First-principles data

Crystal & Space group & Method & Smallest direct gap from eigenvalue self-consistent GW0 [eV] \\
\hline
Li$_2$SrGeO$_4$ (lithium strontium germanate) & I$\bar{4}$2m & evGW0 from r2SCAN & 7.58 \\